First-principles data

- trigonal CaMg2AsSb (11-20) [P3m1, no. 156], thickness t = 6.7 Å: HSEsol electron affinity (EA) 3.42 eV
- rhombohedral strontium dithionate [R3, no. 146], 2D sheet, number of layers: 4: r²SCAN electron affinity (EA) 2.03 eV
- monoclinic HfTiSSe3 [Pm, no. 6], 2D sheet, number of layers: 2: HSE06+D3(BJ) (remark: doubtful: this k-mesh is coarse for a metal) electron affinity (EA) 5.22 eV
- CrSCl [P3m1], sheet, 2 layers: LDA (remark: doubtful) electron affinity (EA) 5.66 eV